Calculated properties

When the (010) surface of Sc6BiSe3 (space group P21/m) (3.8 Å film) is calculated with DFT-PBEsol, the work function is 3.57 eV.
We ran DFT (r2SCAN) on MnFe4Al3 (space group P4/mmm) (remark: doubtful: it relaxed to a cell whose proportions differ from the given one's by over 8%) and found that its formation energy per atom is -0.09 eV per atom.
When a tetragonal Ga2AgPt2(100) slab (space group P4/mbm) (film 3.7 angstroms in thickness) is calculated with DFT-PBEsol, the work function is 4.88 eV.
We ran DFT (LDA) on a hexagonal RuSc6P2(10-10) slab (space group P-62m) (film 12.4 angstroms in thickness) and found that its work function is 2.34 eV.
We ran HISS on Cl substituting for Se in Y4CuSeS2 (space group P2/m) (1 in 4) and found that its electronic density of states near the Fermi level (within about 0.4 eV) is 0.422 states/eV per atom.
When Sn2AsTe (space group R-3m) is calculated with MACE-MPA-0 (machine-learned potential), the V/N is 28.0 A^3/atom.
When trigonal Pt3TiTe8 (space group P-3m1) is calculated with optB88-vdW, the electronic density of states near the Fermi level (within about 0.4 eV) is 0.536 states/eV per atom.
We ran hybrid DFT (HSE06) on a thin (100)-oriented layer of Zn2Ca2Sr (≈9-Å-thick layer, indices in the ordered crystal's lattice basis) and found that its work function is 2.84 eV.
We ran hybrid DFT (HSE06) on the (101) surface of Mg4HfAg5 (space group P4/mmm) (12.5 Å film) and found that its work function is 3.83 eV.
When RhAuP2O8 (space group C2/m) is calculated with DFT-PBEsol, the V/N is 12.0 A^3/atom.
We ran DFT-PBEsol on substitutional Te on the As site (TeAs) (site 4 of 4) in rhombohedral AlB3As4 (space group R3m) (1 in every 16 substituted) and found that its electronic density of states near the Fermi level (within about 0.4 eV) is 0.167 states/eV per atom.
We ran hybrid DFT (HSE06) on orthorhombic Mn2BrI5 (space group Amm2) and found that its magnetic moment is 1.00 Bohr magnetons per atom.